Calculated properties

With r²SCAN+rVV10, we obtain for cubic Li2S (110)/monoclinic Cu2GeSe3 (010) a work of separation of 1.06 J/m², a shortest distance across of 2.33 Å and an interface dipole of -1.68 eV.
With r²SCAN, we obtain for NH4NaLi2Lu3Be2F17 (space group R3, rhombohedral) a volume of 10.9 Å³/atom.
Calculations on a film of C49-TiSi2 on BeTe (110) with r²SCAN with HSE06 band edges (remark: this method failed a lab check: a barrier's change between two contacts on one III–V crystal; this method failed a lab check: a barrier's change between two nitrides or other such compounds on Si or Ge) yield an electron barrier of 1.64 eV and a hole barrier of 0.765 eV.
With r²SCAN, we obtain for the (110) surface of BeZnGa4SnGeP8 (space group P-42m) a surface energy of 0.94 J/m2.
With HSE, we obtain for PtAlSbO6 (space group P42nm) a computed band gap of 3.26 eV.
With r²SCAN+rVV10, we obtain for cubic NaCl (100)/tetragonal MgAs4 (100), fit 3 a work of separation of 0.213 J/m², a shortest distance across of 2.52 Å and an interface dipole of -0.476 eV.
With r²SCAN, we obtain for a film of NbSi2 on InP (110) an interface energy of 1.48 J/m².
With r²SCAN+rVV10 with HSE06 band edges, we obtain for a cubic Ir (111) contact on B1 LiF (100), fit 2 (remark: this method failed a lab check: a barrier's change between two metals on one substrate) an electron barrier of 7.22 eV and a hole barrier of 4.63 eV.